Calculated properties

According to r²SCAN, CaMoSiO5 [C2/c] has a largest local spin magnetic moment μ_spin of 0.994 Bohr magnetons.
According to LDA, Ca2Ni(001) [Cmcm] (4.0 Å thick layer) has an E_vac − EF of 2.43 eV.
According to HSE06+D3, NbSe2Br2 [C2/m] has an effective mass of electrons of 1.21 m0.
At the rev-vdW-DF2 level, NbTi2SnS8 [C2] shows a DOS within ~0.4 eV of EF of 0.344 states/eV per atom.